Calculated properties

AlGaNiPd (#216)
functional: SevenNet-l3i5 (machine-learned potential)
cell volume per atom: 14 Å^3/atom

LaPdSi (P-6m2)
functional: HSE06 hybrid DFT
single-crystal elastic constant C13: 70.72 GPa
single-crystal elastic constant C33: 108.7 GPa
single-crystal elastic constant C44: 22.16 GPa
νH: 0.379
polycrystalline longitudinal elastic wave velocity vl: 4.366 km s⁻¹
aggregate shear-wave velocity VS: 1.925 km s⁻¹

NiAs-type TiSe (P63/mmc), -2% biaxial strain in the (11-20) plane
functional: HISS
lowest q = 0 optical phonon frequency ν_opt (minus sign if imaginary): 184.2 cm-1

AgCd₂Sc (#225)
functional: SevenNet-l3i5 (machine-learned potential)
cell volume per atom: 20 Å^3/atom

InOY₂ (#166)
functional: DFT (PBEsol)
room-temperature resistivity: 24 uOhm cm

Ag₂Al₃ (#139)
functional: r2SCAN meta-GGA
theoretical density: 5.874 g/cm3
mean nearest-neighbour distance: 2.671 Å
a: 3.519 Å
c: 13.54 Å
⟨d⟩ from the Ag site to its 14 NNs: 3.015 Å

MoTa₂W₄ (#166)
functional: EAM (force field)
single-crystal elastic constant C44: 114.7 GPa
νH: 0.299
polycrystalline longitudinal elastic wave velocity vl: 4.933 km s⁻¹
aggregate shear-wave velocity VS: 2.644 km s⁻¹
Debye characteristic temperature from elastic data: 346.2 K

LaPtGaN (P4/nmm)
functional: DFT (PBEsol)
cell volume per atom: 17 Å^3/atom

BaAuZn2Sn (I4mm)
functional: SevenNet-l3i5 (machine-learned potential)
single-crystal elastic constant C44: 12.03 GPa
νH: 0.397
polycrystalline longitudinal elastic wave velocity vl: 2.848 km s⁻¹
aggregate shear-wave velocity VS: 1.177 km s⁻¹
Debye characteristic temperature from elastic data: 135.2 K

ZrPtSn (F-43m), +3% uniaxial strain along [001], other dimensions held
functional: DFT (PBEsol)
remark: without LO-TO splitting
ω_max(Γ): 186 cm-1

AlPSZn (#160)
functional: LAK
electron band mass: 0.39 m₀

AgAl₂CuSe₂Te₂ (#1)
functional: DFT (PBEsol)
computed electronic band gap: 0.9 eV